Relaxed structures from a DFT study of the ligand transfer O* + Hacnac → O-H* + acnac* (acnac = 4-iminopent-2-en-2-olate), which hands acnac to a top Ga atom (originally bonded to 3 O) on bare β-Ga2O3(010)

They can include metastable forms and reference structures, such as a clean host or a free molecule. Learned potentials proposed many of the starting structures, and made any amorphous part.

A slab (C5Ga48H9NO73), relaxed in r2SCAN+rVV10 with the first 40 atoms held:
136
Lattice="11.595 0 0 -2.9132 11.8541 0 0 0 27.5" pbc="T T F"
O 1.456 0.069 6.014
O 7.253 0.069 6.014
O 1.499 3.641 6.036
O 7.296 3.641 6.036
O 4.134 3.983 6
O 9.931 3.983 6
O -1.263 7.878 6
O 4.535 7.878 6
O 1.372 8.219 6.035
O 7.17 8.219 6.035
O 1.416 11.791 6.014
O 7.213 11.791 6.014
Ga 1.415 1.8 6.404
Ga 7.213 1.8 6.404
Ga -0.049 4.481 6.366
Ga 5.748 4.481 6.366
Ga 2.92 7.38 6.366
Ga 8.718 7.38 6.366
Ga 1.456 10.06 6.404
Ga 7.253 10.06 6.404
Ga 4.34 0.983 7.488
Ga 10.137 0.983 7.488
Ga 3.006 4.064 7.471
Ga 8.803 4.064 7.471
Ga -0.135 7.796 7.471
Ga 5.663 7.796 7.471
Ga -1.469 10.877 7.488
Ga 4.329 10.877 7.488
O 0.099 5.854 7.574
O 5.896 5.854 7.574
O 2.772 6.006 7.574
O 8.57 6.006 7.574
O 0.068 2.008 7.723
O 5.866 2.008 7.723
O 2.818 2.07 7.684
O 8.616 2.07 7.684
O 0.053 9.79 7.684
O 5.85 9.79 7.684
O 2.803 9.852 7.722
O 8.6 9.852 7.722
O 1.497 0.011 9.075
O 10.093 0.018 9.103
O 1.554 3.879 9.131
O 7.36 3.876 9.123
O 4.184 4.065 9.058
O 9.982 4.078 9.054
O -1.313 7.794 9.064
O 4.482 7.783 9.052
O 1.314 7.981 9.127
O 7.104 7.984 9.124
O 4.375 11.837 9.116
O 1.374 11.852 9.082
Ga 1.324 1.913 9.242
Ga 7.127 1.893 9.248
Ga 0.004 4.929 9.196
Ga 5.804 4.912 9.192
Ga 2.864 6.934 9.194
Ga 8.66 6.949 9.193
Ga 1.552 9.95 9.242
Ga 7.335 9.963 9.245
Ga 3.004 4.009 10.549
Ga 8.791 4.038 10.539
Ga 5.666 7.824 10.538
Ga 4.326 1.001 10.591
Ga 10.109 1.024 10.631
Ga -0.129 7.85 10.554
Ga -1.456 10.86 10.577
O 0.146 1.85 10.735
O 5.934 1.872 10.738
O 2.774 2.047 10.671
O 8.557 2.061 10.672
O 0.029 5.945 10.708
O 2.829 5.913 10.701
O 5.841 5.916 10.705
O 8.636 5.952 10.712
O 0.096 9.807 10.669
O 5.905 9.801 10.676
O 2.729 10 10.734
O 8.533 9.982 10.734
Ga 4.353 10.848 10.663
O 10.056 3.95 12.027
O 4.409 7.898 12.027
O 1.505 3.853 12.101
O 4.262 3.916 12.093
O 7.306 3.874 12.117
O -1.398 7.981 12.124
O 1.361 7.982 12.091
O 7.162 7.995 12.127
O 10.02 0.048 12.217
O 4.236 0.076 12.223
O -1.364 11.752 12.219
Ga 1.264 1.856 12.335
Ga 7.131 1.889 12.326
Ga -0.012 4.939 12.291
Ga 5.787 4.963 12.322
Ga 2.888 6.903 12.293
Ga 8.678 6.907 12.326
Ga 1.612 9.975 12.331
Ga 7.313 9.975 12.309
O 4.42 11.813 12.263
Ga -1.474 10.252 13.288
Ga 4.349 1.508 13.357
Ga 2.891 4.14 13.381
Ga 8.75 4.11 13.366
Ga 0 7.695 13.397
Ga 5.712 7.764 13.372
Ga 10.134 1.255 13.598
O 5.815 9.59 13.744
Ga 4.276 10.613 13.666
O 0.13 1.988 13.773
O 5.961 1.987 13.787
O 2.805 2.307 13.795
O 8.637 2.289 13.754
O 8.684 5.839 13.789
O 2.857 5.869 13.781
O 0.001 5.966 13.783
O 5.785 6.03 13.786
O 0.072 9.521 13.806
O 2.717 9.829 13.775
O 8.485 9.94 13.795
H 6.542 11.113 15.117
H 8.17 11.402 15.179
O 4.68 11.583 15.295
N 7.25 11.829 15.298
H 5.915 1.856 16.009
C 7.5 0.555 16.236
H 0.113 1.903 16.152
C 9.947 0.779 16.411
H 5.426 0.243 16.538
C 6.169 1.027 16.684
C 8.686 1.059 16.854
C 11.172 1.401 16.969
H 0.246 0.628 17.358
H 6.178 1.382 17.712
H 8.578 1.746 17.68
H 10.94 2.11 17.759

A slab (C5Ga48H9NO73), relaxed in r2SCAN+rVV10 with the first 40 atoms held:
136
Lattice="11.595 0 0 -2.9132 11.8541 0 0 0 27.5" pbc="T T F"
O 1.456 0.069 6.014
O 7.253 0.069 6.014
O 1.499 3.641 6.036
O 7.296 3.641 6.036
O 4.134 3.983 6
O 9.931 3.983 6
O -1.263 7.878 6
O 4.535 7.878 6
O 1.372 8.219 6.035
O 7.17 8.219 6.035
O 1.416 11.791 6.014
O 7.213 11.791 6.014
Ga 1.415 1.8 6.404
Ga 7.213 1.8 6.404
Ga -0.049 4.481 6.366
Ga 5.748 4.481 6.366
Ga 2.92 7.38 6.366
Ga 8.718 7.38 6.366
Ga 1.456 10.06 6.404
Ga 7.253 10.06 6.404
Ga 4.34 0.983 7.488
Ga 10.137 0.983 7.488
Ga 3.006 4.064 7.471
Ga 8.803 4.064 7.471
Ga -0.135 7.796 7.471
Ga 5.663 7.796 7.471
Ga -1.469 10.877 7.488
Ga 4.329 10.877 7.488
O 0.099 5.854 7.574
O 5.896 5.854 7.574
O 2.772 6.006 7.574
O 8.57 6.006 7.574
O 0.068 2.008 7.723
O 5.866 2.008 7.723
O 2.818 2.07 7.684
O 8.616 2.07 7.684
O 0.053 9.79 7.684
O 5.85 9.79 7.684
O 2.803 9.852 7.722
O 8.6 9.852 7.722
O 9.984 4.078 9.05
O 4.479 7.789 9.049
O 1.495 0.011 9.075
O 4.29 0.001 9.086
O 10.091 0.026 9.119
O 1.551 3.874 9.134
O 7.362 3.871 9.118
O 4.184 4.062 9.055
O -1.312 7.796 9.058
O 1.318 7.985 9.128
O 7.102 7.99 9.119
O 4.377 11.831 9.12
Ga 1.316 1.909 9.248
Ga 7.131 1.886 9.245
Ga 0.005 4.93 9.196
Ga 5.805 4.905 9.186
Ga 2.865 6.933 9.195
Ga 8.659 6.955 9.186
Ga 1.555 9.954 9.247
Ga 7.333 9.973 9.239
Ga 3.002 4.002 10.545
Ga 8.793 4.039 10.529
Ga 5.668 7.823 10.529
Ga -0.126 7.855 10.546
Ga 4.325 1 10.601
Ga -1.45 10.855 10.574
Ga 10.108 1.008 10.674
O 0.142 1.841 10.748
O 5.941 1.86 10.738
O 2.771 2.043 10.669
O 8.561 2.054 10.674
O 2.824 5.907 10.697
O 5.833 5.915 10.693
O 0.045 5.952 10.703
O 8.636 5.956 10.701
O 0.099 9.808 10.661
O 5.91 9.807 10.69
O 2.733 10.005 10.741
O 8.533 9.987 10.723
Ga 4.355 10.854 10.678
O 10.063 3.976 12.014
O 4.403 7.888 12.015
O 1.5 3.845 12.115
O 4.255 3.908 12.08
O 7.31 3.89 12.082
O -1.382 7.971 12.101
O 1.375 7.997 12.104
O 7.148 7.983 12.103
O 4.242 0.072 12.234
O -1.359 11.757 12.215
O 10.028 0.041 12.283
Ga 1.256 1.853 12.345
Ga 7.149 1.894 12.312
Ga 5.781 4.947 12.299
Ga -0.003 4.953 12.289
Ga 2.882 6.892 12.289
Ga 8.684 6.922 12.306
Ga 7.33 9.962 12.291
O 4.438 11.807 12.286
Ga 1.647 9.981 12.353
Ga 8.746 4.144 13.334
Ga 5.701 7.716 13.346
Ga -1.465 10.283 13.3
Ga 4.366 1.49 13.385
Ga 2.898 4.127 13.384
Ga -0.001 7.708 13.39
Ga 10.131 1.248 13.693
O 8.634 2.325 13.687
O 8.507 9.85 13.746
Ga 4.326 10.617 13.706
O 0.147 1.949 13.803
O 5.975 2.008 13.773
O 2.818 2.296 13.798
O 2.865 5.859 13.777
O 8.68 5.867 13.781
O 0.004 5.979 13.783
O 5.786 5.993 13.778
O 0.075 9.531 13.815
O 5.814 9.519 13.789
O 2.752 9.855 13.796
O 4.658 11.552 15.39
H 6.379 9.903 15.451
H 0.761 0.503 15.712
H 6.817 2.151 15.695
C 8.267 0.653 15.816
C 9.715 0.656 15.776
H 7.881 9.417 16.076
N 7.177 10.141 16.057
C 7.612 11.372 16.069
H 10.159 1.573 16.155
C 7.548 1.799 16.431
C -2.564 11.641 16.435
H -1.969 10.729 16.454
H 8.211 2.601 16.744
H 6.996 1.417 17.295
H 0.399 0.267 17.416

A slab (C5Ga48H9NO73), relaxed in r2SCAN+rVV10 with the first 40 atoms held:
136
Lattice="11.595 0 0 -2.9132 11.8541 0 0 0 27.5" pbc="T T F"
O 1.456 0.069 6.014
O 7.253 0.069 6.014
O 1.499 3.641 6.036
O 7.296 3.641 6.036
O 4.134 3.983 6
O 9.931 3.983 6
O -1.263 7.878 6
O 4.535 7.878 6
O 1.372 8.219 6.035
O 7.17 8.219 6.035
O 1.416 11.791 6.014
O 7.213 11.791 6.014
Ga 1.415 1.8 6.404
Ga 7.213 1.8 6.404
Ga -0.049 4.481 6.366
Ga 5.748 4.481 6.366
Ga 2.92 7.38 6.366
Ga 8.718 7.38 6.366
Ga 1.456 10.06 6.404
Ga 7.253 10.06 6.404
Ga 4.34 0.983 7.488
Ga 10.137 0.983 7.488
Ga 3.006 4.064 7.471
Ga 8.803 4.064 7.471
Ga -0.135 7.796 7.471
Ga 5.663 7.796 7.471
Ga -1.469 10.877 7.488
Ga 4.329 10.877 7.488
O 0.099 5.854 7.574
O 5.896 5.854 7.574
O 2.772 6.006 7.574
O 8.57 6.006 7.574
O 0.068 2.008 7.723
O 5.866 2.008 7.723
O 2.818 2.07 7.684
O 8.616 2.07 7.684
O 0.053 9.79 7.684
O 5.85 9.79 7.684
O 2.803 9.852 7.722
O 8.6 9.852 7.722
O 1.493 0.004 9.089
O 4.286 0.008 9.092
O 10.091 0.014 9.09
O 1.56 3.874 9.13
O 7.364 3.876 9.12
O 4.188 4.064 9.054
O 9.989 4.074 9.059
O -1.316 7.787 9.056
O 4.487 7.782 9.052
O 1.314 7.982 9.131
O 7.111 7.982 9.119
O 4.369 11.843 9.117
Ga 1.324 1.907 9.243
Ga 7.124 1.896 9.246
Ga 0.011 4.925 9.196
Ga 5.809 4.91 9.187
Ga 2.869 6.942 9.188
Ga 8.659 6.939 9.195
Ga 1.548 9.956 9.247
Ga 7.332 9.959 9.247
Ga 3.011 4.012 10.542
Ga 8.801 4.03 10.543
Ga -0.138 7.845 10.545
Ga 5.677 7.834 10.543
Ga 4.325 1.005 10.608
Ga 10.115 1.024 10.6
O 5.897 9.81 10.648
Ga -1.455 10.845 10.598
O 0.144 1.871 10.739
O 5.924 1.894 10.734
O 2.771 2.055 10.685
O 8.564 2.072 10.669
O 0.029 5.935 10.712
O 2.804 5.909 10.688
O 5.844 5.919 10.692
O 8.641 5.933 10.711
O 0.098 9.802 10.662
O 2.727 10.01 10.74
O 8.516 10.009 10.744
Ga 4.355 10.854 10.668
O 4.389 7.874 12.013
O 1.5 3.868 12.132
O 7.3 3.885 12.125
O 10.057 3.924 12.08
O 4.254 3.959 12.083
O -1.398 7.942 12.076
O 1.365 7.995 12.117
O 7.142 7.985 12.093
O 4.242 0.073 12.236
O 10.026 0.105 12.222
O -1.346 11.784 12.219
O 7.337 0.001 12.254
Ga 1.307 1.865 12.33
Ga 7.096 1.911 12.326
Ga -0.022 4.956 12.309
Ga 5.785 4.988 12.311
Ga 2.868 6.888 12.268
Ga 8.657 6.925 12.31
Ga 1.617 9.981 12.337
Ga 7.325 9.999 12.336
Ga 4.369 1.458 13.426
Ga 10.158 1.483 13.42
Ga 2.905 4.133 13.386
Ga 8.71 4.154 13.392
Ga -0.051 7.731 13.378
Ga 5.682 7.795 13.369
Ga -1.488 10.394 13.408
O 5.851 9.63 13.592
Ga 4.363 10.703 13.691
O 0.187 1.945 13.809
O 5.971 1.988 13.807
O 2.828 2.302 13.781
O 8.624 2.33 13.796
O 2.881 5.875 13.798
O 8.681 5.882 13.793
O 0.018 6.003 13.788
O 5.795 6.046 13.779
O 0.064 9.563 13.776
O 2.773 9.9 13.759
O 8.494 9.912 13.796
H 3.419 8.804 14.833
H 3.672 7.096 15.047
N 4.001 8.047 15.267
O 4.664 11.309 15.454
H 5.753 6.324 16.148
C 4.813 8.217 16.317
C 5.201 10.775 16.48
H 9.76 0.161 16.95
C 5.287 6.935 16.929
C 5.281 9.419 16.851
H 4.434 6.367 17.31
H 8.201 0.835 17.401
C 5.872 11.77 17.383
H 5.995 7.105 17.733
H 5.879 9.272 17.74
H 6.03 11.394 18.391
